DFT results

Formula; System; Functional; Remark; Result
cyclo[CH2CH2CHCHCH] adsorbed on Rh(211); -; rev-vdW-DF2; this method missed its lab check; formation energy referenced to gas-phase CH4 and H2 3.11 eV
densified a-SiO2; one CO2 molecule, closest guest–host pair C···O at 2.35 Å, in one cell's bottleneck, bounded by a ring of 9 Si plus 9 O and centred 1.95 Å from the nearest atom of the glass without the guest; r2SCAN+rVV10; "not checked against measurements; the glass is a bond-switching model"; "activation energy of permeability (peak of the lowest-barrier path across the glass, gas-phase reference) 1.27 eV; diffusion activation energy ED (maximum along the most favourable pathway through the glass, measured from the most stable site) 1.60 eV; ZPVE contribution to the permeation energy barrier 0.05 eV"
hydroxylated α-Al2O3(0001), with 15.3 bridging OH per nm²; band of the O-H stretch of hydrogen-bonded OH bonded to two Al and Hf (2 modes per cell) at the reacting site before the step O-HfCl3* + H2O → O-HfCl2(OH)* + HCl (earlier: HfCl4 binds at O-H and loses Cl as HCl), 1.4 nm² cell; rev-vdW-DF2; -; mean length of the bonds involved in the stretch 1.000 Å
Cu(100) (clean surface); "reaction SiMe3(NMe2) → C5H14NSi* + H* (by C-H scission; SiMe3(NMe2) = (dimethylamino)trimethylsilane), 1.01 nm² supercell"; optB88-vdW//r2SCAN+rVV10; r2SCAN+rVV10 missed its lab check on barriers; "activation barrier relative to the adsorbed state 1.34 eV; saddle-point energy relative to the isolated reactants 0.44 eV"